Calculated properties

* HfZrTi<sub>2</sub>N<sub>4</sub>(11-20) (space group R-3m, No. 166), 4.7-Å-thick slab: PBEsol+DMFT maximum long-time d-shell magnetic moment in the paramagnetic phase 0.167 Bohr magnetons, largest instantaneous d-electron local moment 1.459 Bohr magnetons, m*/m<sub>band</sub> 1.129
* matlockite-type BaFCl, neutral interstitial Ba (Ba<sub>i</sub>), 24-atom supercell, referenced to the pure elements: SevenNet-0 (machine-learned potential) E<sub>form</sub> 2.73 eV
* WVS2Te2 (space group P-6m2): r2SCAN+D3(BJ) average DOS within approximately ±0.4 eV of the Fermi level 0.493 states/eV per atom, spin polarization near the Fermi level 14.92 %, maximum spin magnetic moment on a single atom 1.257 Bohr magnetons
* FeRh<sub>2</sub>Se<sub>4</sub> (space group P-1, No. 2): r2SCAN+rVV10 maximum spin magnetic moment on a single atom 3.299 Bohr magnetons
* LiNbIrAl(1 1 0) (space group F-43m, No. 216), 6.5-Å-thick slab: r2SCAN+SOC surface energy per unit area 2.31 J/m2
* MgHgSe<sub>2</sub>(0 1 0) (space group Cm, No. 8), 4.3-Å-thick slab: DFT-HSE06 calculated min. direct gap 2.810 eV
* AgCu<sub>2</sub>BiF<sub>8</sub> (space group I422, No. 97), neutral interstitial Ag (Ag<sub>i</sub>), 24-atom supercell, referenced to the pure elements: DFT-HSE06 (remark: doubtful: it includes the strain energy of another functional's geometry) E<sub>form</sub> 2.94 eV
* Hf<sub>2</sub>SiAsTe<sub>2</sub>, neutral antisite Hf on the Te sublattice (HfTe) in a sheet, supercell of 54 atoms: DFT-PBEsol average DOS within approximately ±0.4 eV of the Fermi level 0.307 states/eV per atom
* Cd<sub>8</sub>S<sub>3</sub>Se<sub>3</sub>Te<sub>2</sub> (space group Pm, No. 6), neutral antisite S on the Te sublattice (STe) (site 2 of 2), supercell of 32 atoms: DFT-HSE06 calculated max. energy gap near E<sub>F</sub> 1.409 eV, calculated ε(lowest unoccupied) − ε(highest occupied) 1.409 eV
* In<sub>2</sub>SnGeTe<sub>4</sub> (space group P2/m, No. 10), Sb on the Ge site (SbGe), 1 of 4 replaced: r2SCAN+SOC (remark: doubtful: it includes the strain energy of another functional's geometry) substitution energy -0.10 eV
* chalcopyrite silver aluminum selenide (space group I-42d, No. 122), Fe on the Al site (FeAl), 1 of 8 replaced: DFT (LDA) total magnetization of the cell 5 Bohr magnetons, maximum spin magnetic moment on a single atom 3.615 Bohr magnetons
* PbCd<sub>2</sub>STe<sub>2</sub> (space group P3m1, No. 156), Zn on the Cd site (ZnCd) (next to 4 Te), 1 of 8 replaced: DFT-PBEsol calculated max. energy gap near E<sub>F</sub> 0.883 eV, calculated ε(lowest unoccupied) − ε(highest occupied) 0.883 eV
* In<sub>3</sub>PAs<sub>2</sub> (space group P2<sub>1</sub>, No. 4), neutral In monovacancy (VIn) (site 2 of 3), 24-atom supercell, referenced to the pure elements: PET-OMat-S+D3(BJ) (machine-learned potential) E<sub>form</sub> 3.60 eV
* CsRbO (space group R3m, No. 160): DFT-r2SCAN (remark: doubtful: it relaxed to a cell whose proportions differ from the given one's by over 8%) electron effective mass m* 0.38 m_e
* MgPb3S3Se (space group Cm): r2SCAN+rVV10 electron effective mass m* 0.25 m_e
* TiPd<sub>4</sub>(1 1 0) (space group I4/m, No. 87), 13.1-Å-thick slab: DFT-HSE06 (remark: doubtful: it includes the strain energy of another functional's geometry) surface energy per unit area 1.59 J/m2